At the DFT-PBEsol level, ordered In0.5GaAl0.5O3 (space group R3) (+1% axial strain in the [0001] direction) (remark: doubtful) shows a hole mass (harmonic mean over directions) of 1.429 m_e. According to DFT-PBEsol, Na2HfVO4 (space group P4/mmm) has a net moment of 0.2 μB/atom. According to DFT-PBE, MgZnO2 (space group Pm) (+1% biaxial strain in the (001) plane) has a longest distance from O to its first shell of neighbours of 2.191 Å and a strain normal to the (001) plane of -0.573 %. At the DFT-PBEsol level, Ba6ZrSnO2 (space group P4/mmm) (+3% uniaxial strain along [001]) shows a density of states within about 0.2 eV of the Fermi level of 1.188 states/eV per atom. At the PBE+D3(BJ) level, ordered MoS0.25Se1.5Te0.25 (space group Pm) shows a shortest distance from S to its first shell of neighbours of 2.397 Å and a longest distance from S to its first shell of neighbours of 2.412 Å. According to PBE+U, FeSeO4 (space group Cmcm) has a volume of 13 Å³/atom. According to DFT-HSE06, a two-dimensional structure of BiCl3 has a calculated smallest direct gap of 4.335 eV. At the PET-OMAD-S (machine-learned potential) level, InAu2Sb3 (space group P3m1) shows a shear modulus (Hill average) of 5.64 GPa, a Young's modulus (Hill average) of 16.38 GPa, an elastic constant C11 of 75.52 GPa, an elastic constant C12 of 59.67 GPa, an elastic constant C13 of 44.92 GPa and an elastic constant C33 of 66.24 GPa. According to DFT (LDA), KYTi2O6 (space group Amm2) has a mean electron mass of 1.16 m_e. According to DFT-PBEsol, ZrTiNbN3 (space group Imm2) has an energy of formation of -1.7 eV/atom. According to DFT (LDA), WSSe (space group P-3m1) has a volume of 18 Å³/atom. At the DFT-PBEsol level, CuPt-type In0.5Ga0.5P (under 1.5 GPa) shows a lowest optical phonon at the zone centre (negative if imaginary) of 60.05 cm⁻¹.